First-principles data

Within revPBE, a 2D slab of TiVPbS₆ is found to have a computed bandgap of 0.00 eV.

Within HSE06@PBE, a 2D slab of W₃Se₅S (remark: doubtful) is found to have an electron affinity χ of 3.07 eV.

In experiments on LiCuS (phase not stated), the optical gap is 2.5 eV (assuming forbidden direct transition, sputtered film, optical transmission and reflection). LiCuS (space group F-43m) (at 4 GPa) was studied in r²SCAN+D3(BJ), where its computed bandgap equals 1.66 eV.

corundum-type In2O3 (space group R-3c) (+1% biaxial strain in the (0001) plane) was studied in DFT (PBE), where its strain perpendicular to the (0001) plane equals -0.983 %.

Within LAK, TiWPtCu (space group No. 99) is found to have a density of states within about 0.2 eV of the Fermi energy of 0.974 states/eV per atom and an average Fermi velocity of 2.087 10⁵ m/s.

Within DFT (LDA), Pb₂LaTaO₆ (space group No. 12) (remark: doubtful: it includes the strain energy of another functional's geometry) is found to have a formation energy from the elements of -2.58 eV/atom.

Within DFT (PBE), IrPt₃Ge₂Si₂ (space group No. 6) is found to have a volume per atom of 15.8 Å³/atom.

Within DFT (r2SCAN), Cd2HgTe3 (space group I-4m2) (-0.8% biaxial strain in the (001) plane) is found to have an energy difference ΔE with respect to the unstrained lattice of 0.634 meV atom⁻¹ and a mean biaxial stress (tension positive) of -0.320 GPa.

Within PBE+D3, PbZn₃Se₂Te₂ (space group No. 8) (-2.4% (010) biaxial strain) is found to have a volume per atom of 28.4 Å³/atom.

Within DFT (PBE), FeNi₂O₄ (space group No. 227) (remark: doubtful) is found to have a computed bandgap of 0.00 eV.

Cd₇ZnS₄Te₄ (space group No. 160) (uniaxial strain ε = +1% along [0001]) was studied in DFT (PBE), where its volume per atom equals 29.7 Å³/atom.

Within PET-MAD-S 1.6 (machine-learned potential), CuPt-ordered InGaAs₂ is found to have a volume per atom of 25.7 Å³/atom.